Calculated properties

Within DFT (PBEsol), B4 Hf1 Zr1 [No. 191] (SL with (m, n) = (2, 2)) is found to have a bulk modulus of 256 GPa.
Within DFT (r2SCAN), Ga1 In1 O8 V2 [No. 2] (SL with (m, n) = (2, 2)) is found to have a mean distance from Ga to its 6 nearest neighbours of 2.029 Å.